Q: What does DD-PBE0 on HSE06 geometries give for Hf on Al's site next to Hf on Al's site in wurtzite AlN (P63mc) (charge -1, spin 1/2, about Cs symmetry, nucleus: Al with 4 N at 1.77 to 1.90 Å, 3.32 Å from the atom with the most spin)?
A: The e²qQ/h of ²⁷Al is -5.10 MHz and the Voronoi atomic spin population ρ is 0.010 electrons.

Task: estimate the DD-PBE0 on HSE06 geometries result for F on O's site next to Ga on Al's site in θ-Al2O3 (C2/m) (charge 0, spin 1/2, on the Al site with 4 O at a mean 1.77 Å and the O site with 3 Al at a mean 1.83 Å, about Cs symmetry, nucleus: Al with 6 O at 1.82 to 2.02 Å, 3.25 Å from the atom with the most spin, mean of 2 alike) (remark: this charge is never the stable one).
Answer: e²qQ/h of ²⁷Al -5.04 MHz and Voronoi atomic spin population ρ 0.005 electrons